When Mo2WB6 [R-3m] is calculated with hybrid DFT (HSE06) (remark: doubtful: the cell and its end members may not have kept one structure), the mixing enthalpy with respect to P6/mmm MoB2 and P6/mmm WB2 is -22.83 meV/atom. When MoW2B6 [R-3m] is calculated with DFT (r2SCAN) (remark: doubtful: the cell and its end members may not have kept one structure), the mixing enthalpy with respect to P6/mmm MoB2 and P6/mmm WB2 is -8.040 meV/atom.